Ba2LuO3(O2) (P4/mmm) by r²SCAN => density 5.84 g/cm³, energy above competing phases 310 meV/atom, cohesive energy 5.25 eV/atom, states at Fermi level 0.20 per eV per atom
SrV2H7 (C2/c) by r²SCAN => density 3.35 g/cm³, energy above competing phases -20 meV/atom
RuPoBr6 (P1) by r2SCAN+rVV10 => density 5.06 g/cm³, energy above competing phases 76 meV/atom, cohesive energy 2.63 eV/atom
Hf6O12(O2) (P-1) by r2SCAN+rVV10 => density 8.96 g/cm³, energy above competing phases 82 meV/atom, cohesive energy 7.40 eV/atom